Calculated properties

## Ge<sub>2</sub>ZrSnO<sub>6</sub> (R3m), +2% biaxial strain in the (10-10) plane, other dimensions held
LAK results
remark: doubtful
harmonic average of the effective mass of holes over crystal directions: 2.382 m₀

## Sn<sub>2</sub>GeSiO<sub>8</sub> (I-4)
DFT (LDA) results
electron effective mass m*: 0.21 m₀

## MgSnO2 (Imma), -3.6% uniaxial strain along [010], other dimensions held
PBE+D3(BJ) results
electron effective mass m*: 0.41 m₀

## Cs (Im-3m), -3% biaxial strain in the (111) plane
DFT-PBE results
remark: doubtful
E(ε) − E(0): 1.789 meV per atom